crystal  symmetry  case  method  remark  near-Fermi-level density of states (DOS, window half-width ≈ 0.4 eV) [states/eV per atom]
Ti3Nb2C4  C2/m  Si substituting for C (next to 1 Nb and 5 Ti), 1 in 12  HLE17  -  0.426
hexagonal Hf4C3Sb  P63/mmc, No. 194  -  r2SCAN  doubtful  0.326